Calculated properties

free-standing (101) slab of polar orthorhombic (Pca21) Hf0.5Zr0.5O2 with 6 cation layers, c-axis polarization, alternating hafnium and zirconium planes, uptake of 1 OH⁻ per 37 Å² on the positive face and as many H⁺ on the negative face by HSE06 on r2SCAN+rVV10 geometries (remark: not checked against measurements; sensitive to the arrangement of H; the k-mesh can miss a band edge) -> electron affinity χ of the positively poled surface, referenced to the bulk conduction band minimum 1.36 eV, electron affinity of the P− face measured from the bulk EC 1.27 eV
Ga-Zn-O in the amorphous phase (Ga:Zn at. ratio 1:2), O atom (bonded to 1 Ga and 2 Zn at 1.80 to 1.94 Å) (the higher in coupling of 2 such), defect-free quenched configuration #2 by r2SCAN with semicore states (remark: such values missed their lab check; a learned potential made the glass) -> C_Q(¹⁷O) 5.29 MHz